| Crystal | Symmetry | Case | Method | Remark | Result | experiment |
|---|---|---|---|---|---|---|
| BaCaGa4O8 | No. 44 | Ca-on-Ba antisite | r²SCAN with HSE06 band edges | - | (+/0) defect level above the top of the valence band 1.22 eV; (+/0) defect level below the bottom of the conduction band 3.71 eV | - |
| (100)-oriented half-Heusler HfRuSb surface | - | terminated by half a plane of Ru over HfSb | r2SCAN | - | Ru surface-atom displacement along the outward normal, referenced to the slab center -0.23 Å | - |
| 2H-SiC | P63mc | As on Si's site | HSE06 | further charges may be stable | (+/0) defect level above the top of the valence band 3.11 eV; (+/0) defect level below the bottom of the conduction band 0.05 eV | SiC (4H, P63mc): defect level below the conduction band 67 meV (for As, donor, hexagonal site, Hall effect), defect level below the conduction band 127 meV (for As, donor, cubic site) |
| SrHg2O2Cl2 | No. 14 | Li at the Hg position, 4e site (0.4, 0.67, 0.37), in equilibrium with the decomposition products of the host | r²SCAN with HSE06 band edges | - | energy of formation for net charge +2 with the electron chemical potential at the VBM 0.37 eV; energy of formation for net charge 0 with the electron chemical potential at the VBM 1.31 eV; energy of formation for net charge -1 with the electron chemical potential at the VBM 2.61 eV | - |
| Hf2TiS6 | No. 12 | Nb at the Ti position | r²SCAN+rVV10 with HSE06 band edges | - | ZPL (h⁺ capture at q = 0) 0.92 eV; Franck-Condon shift dFC for capture of a hole by a center of charge 0 0.31 eV; mean phonon energy ħω for hole capture at q = 0 36 meV; lower bound on the Huang–Rhys factor S for hole capture in charge state 0 8.6; classical barrier for nonradiative hole capture in charge state 0 0.30 eV; PL peak position for radiative hole capture by the 0 charge state 0.61 eV | - |
| β-Ga2O3 | C2/m | Al on Ga's site next to Fe on Ga's site | r2SCAN | - | complex binding energy for Al_{Ga}^{0} + Fe_{Ga}^{+} -> (Al_{Ga}-Fe_{Ga})^{+} (positive means attraction) -0.01 eV; complex binding energy for Al_{Ga}^{0} + Fe_{Ga}^{0} -> (Al_{Ga}-Fe_{Ga})^{0} (positive means attraction) 0.02 eV; complex binding energy for Al_{Ga}^{0} + Fe_{Ga}^{-} -> (Al_{Ga}-Fe_{Ga})^{-} (positive means attraction) 0.03 eV | - |
| (011)-oriented CaLaPtCu surface | No. 38 | terminated by Ca over Pt | r2SCAN | - | WF 2.51 eV | - |
| WMo3Se8 | No. 187 | Se-site vacancy, Wyckoff position 2h (1/3, 2/3, 0.44), at the chemical potential limit that most favours the defect | r²SCAN+rVV10 with HSE06 band edges | further charges may be stable | energy of formation for net charge 0 with the electron chemical potential at the VBM 2.06 eV; energy of formation for net charge -1 with the electron chemical potential at the VBM 2.94 eV | - |